{"formula": "hydroxylated (-111) surface of monoclinic HfO2 with 2.3 terminal and 2.3 bridging OH groups per nm²", "case": "Nb atom (bonded to 5 Cl, and to O of the surface) of intact adsorbed NbCl5, adsorption density 0.76 nm⁻²", "xc": "HSE06 ΔSCF on r2SCAN+rVV10 geometries", "remark": "its lab check passed, but had no case like this; its calibration, in a metal, may not carry over; a bond of the surface opens; less sure, as electrons probably drifted into a level that the hole pulls down; less sure for a transition metal in a compound", "core-level Nb 3d5/2 binding energy (from the vacuum level of the adsorbate-free surface, calibrated to one measured line) [eV]": 212.90}